{"formula": "Ga₂In₂AsSb₃", "sg": "Amm2", "case": "neutral As-on-Sb antisite defect (site 1 of 2), 32-atom cell, from the pure elements", "xc": "SevenNet-l3i5 (machine-learned potential)", "formation energy [eV]": -0.3}
{"formula": "Y6BiP2Te3", "sg": "P-1", "case": "neutral H interstitial, 36-atom cell, from the pure elements", "xc": "HSE06", "remark": "doubtful: it includes the strain energy of another functional's geometry", "formation energy [eV]": 0.0}
{"formula": "Al₄CoFe₂", "sg": "I4/mmm", "case": "neutral Fe vacancy defect, 28-atom cell, from the pure elements", "xc": "r²SCAN", "formation energy [eV]": 0.3}
{"formula": "AlTiZrSc", "sg": "P4/nmm", "case": "neutral Zr vacancy defect, 32-atom cell, from the pure elements", "xc": "r²SCAN", "formation energy [eV]": 2.7}
{"formula": "NiPd₂Sc", "sg": "P4/mmm", "case": "neutral Ni-on-Sc antisite defect, 32-atom cell, from the pure elements", "xc": "HSE06", "remark": "doubtful: it includes the strain energy of another functional's geometry", "formation energy [eV]": 0.2}
{"formula": "Sc₈As₃Te₄S", "sg": "R-3m", "case": "neutral Te-on-As antisite defect, 32-atom cell, from the pure elements", "xc": "LDA", "remark": "doubtful: it includes the strain energy of another functional's geometry", "formation energy [eV]": 0.5}
{"formula": "CuAu₄", "sg": "C2/m", "case": "neutral H in an interstitial position, 30-atom cell, Au-rich", "xc": "OFR2", "remark": "doubtful: it includes the strain energy of another functional's geometry", "formation energy [eV]": 0.7}
{"formula": "HgCd₂SeTe₂", "sg": "P3m1", "case": "neutral Hg-on-Cd antisite defect (next to 3 Se and 1 Te), 36-atom cell, from the pure elements", "xc": "r²SCAN+D3(BJ)", "remark": "doubtful: it includes the strain energy of another functional's geometry", "formation energy [eV]": 0.9}
{"formula": "Sn₄Cu₅Au", "sg": "P1", "case": "neutral interstitial Cu, 30-atom cell, from the pure elements", "xc": "PET-OMAD-S (machine-learned potential)", "formation energy [eV]": -0.2}
{"formula": "ZnMgS₂", "sg": "I-42d", "case": "neutral Mg-on-Zn antisite defect, 32-atom cell, from the pure elements", "xc": "PET-OMat-S (machine-learned potential)", "formation energy [eV]": -1.2}
{"formula": "Mo₄HfSc", "sg": "F-43m", "case": "neutral Sc vacancy defect, 24-atom cell, from the pure elements", "xc": "r²SCAN+D3(BJ)-ATM+SOC", "formation energy [eV]": 5.5}
{"formula": "Ca2Au3InAl4", "sg": "P-4m2", "case": "neutral In-on-Au antisite (4-fold site), 30-atom cell, from the pure elements", "xc": "HSE06", "remark": "doubtful: it includes the strain energy of another functional's geometry", "formation energy [eV]": 0.7}
{"formula": "Zn4SSeTe2", "sg": "I-4", "case": "neutral Te-on-S antisite, 32-atom cell, from the pure elements", "xc": "optPBE-vdW", "remark": "doubtful: it includes the strain energy of another functional's geometry", "formation energy [eV]": 1.3}
{"formula": "TiZrHf₄N₆", "sg": "P3", "case": "neutral interstitial N, 36-atom cell, from the pure elements", "xc": "WC", "remark": "doubtful: it includes the strain energy of another functional's geometry", "formation energy [eV]": 2.3}
{"formula": "Pd₃Pt₃Rh", "sg": "R-3", "case": "neutral Rh vacancy defect, 28-atom cell, from the pure elements", "xc": "PBEsol", "formation energy [eV]": 1.0}
{"formula": "AlTa₄S₈", "sg": "I-4m2", "case": "neutral S vacancy defect (3-fold site), 26-atom cell, from the pure elements", "xc": "r²SCAN+SOC", "remark": "doubtful: it includes the strain energy of another functional's geometry", "formation energy [eV]": 3.8}
{"formula": "TcF₂Cl₂", "sg": "Cmmm", "case": "neutral Tc-on-Cl antisite defect, 30-atom cell, from the pure elements", "xc": "r²SCAN", "remark": "doubtful: it includes the strain energy of another functional's geometry", "formation energy [eV]": 2.7}
{"formula": "Pd5SnTe2", "case": "neutral Te-on-Pd antisite (12-fold site) in a sheet, 32-atom cell, from the pure elements", "xc": "r²SCAN", "remark": "doubtful", "formation energy [eV]": 3.2}
{"formula": "covellite CuS", "sg": "P6₃/mmc", "case": "neutral Cu vacancy defect (3-fold site), 36-atom cell, S-rich", "xc": "PBEsol", "formation energy [eV]": 0.3}
{"formula": "TiCu2Al", "sg": "P4mm", "case": "neutral Al vacancy (site 1 of 3), 48-atom cell, from the pure elements", "xc": "SOGGA", "remark": "doubtful: it includes the strain energy of another functional's geometry", "formation energy [eV]": 2.4}
{"formula": "Zn₄Rh₂GeSi", "sg": "P-6m2", "case": "neutral Rh vacancy defect (next to 3 Ge and 8 Zn), 32-atom cell, from the pure elements", "xc": "PBEsol", "formation energy [eV]": 2.0}
{"formula": "CuAg₃Pd₁₂", "sg": "P4/mmm", "case": "neutral Pd-on-Ag antisite defect (site 1 of 2), 32-atom cell, from the pure elements", "xc": "BEEF-vdW", "remark": "doubtful: it includes the strain energy of another functional's geometry", "formation energy [eV]": 0.0}
{"formula": "NiPd₃Ge₄", "sg": "Pm", "case": "neutral Pd-on-Ni antisite defect, 32-atom cell, from the pure elements", "xc": "LDA", "remark": "doubtful: it includes the strain energy of another functional's geometry", "formation energy [eV]": -0.5}
{"formula": "Cd2HgTe3", "sg": "P-4m2", "case": "neutral Te vacancy (site 2 of 3), 24-atom cell, from the pure elements", "xc": "HSE06", "remark": "doubtful: it includes the strain energy of another functional's geometry", "formation energy [eV]": 1.8}